DFT results

DD-PBE0 on HSE06 geometries gives the C-Ti pair (C_O–Ti_In) in c-diindium trioxide (charge +2, spin 1/2, on the In site with 6 O at a mean 2.19 Å, about C1 symmetry, nucleus: In with 5 O at 2.13 to 2.22 Å and 1 C at 2.46 Å, 2.46 Å from the atom with the most spin) a ¹¹⁵In nuclear quadrupole coupling constant of 140 MHz and a net unpaired spin inside the atomic Voronoi polyhedron of 0.048 electrons.